Computed values

Formula, Symmetry, Case, Functional, Remark, Total magnetic moment per cell [μB], max. atomic spin moment ms [μB]
BrClH2K4, "P2/m, monoclinic", "neutral V_{H} (site 2 of 2), 32-atom cell", r2SCAN+D3(BJ)-ATM, -, 1, 0.024
hexagonal CrSi2, -, "Bi_{Si}, 1 in 18", PBEsol, -, 0.938, 0.192
Bi2CaMn2, "P-3m1, trigonal", "neutral V_{Bi}, 30-atom cell", PBEsol, "doubtful: the moment doesn't fit the electron count, so bands are partly filled on this k-mesh", 0.628, 4.023
I6MnRb2, "Fm-3m, cubic", "neutral I_{Mn}, 36-atom cell", LDA, -, 10, 3.704
CuMgO4V, "Cmcm, orthorhombic", "Ti_{V}, 1 in 6", PBEsol, -, 1, 0.181
Al8As5PSb2, "Pm, monoclinic", "neutral Al_{i}, 48-atom cell", r2SCAN, doubtful, 0.225, 0.018
C2Hf5N4V, "P3m1, trigonal", "neutral Vac_{C} (next to 3 Hf and 3 V), 48-atom cell", HSE06, doubtful, 0.559, 1.969
La3LuO6, "R-3, rhombohedral", "N_{O} (site 1 of 2), 1 in 24", SCAN+rVV10, -, 1, 0.557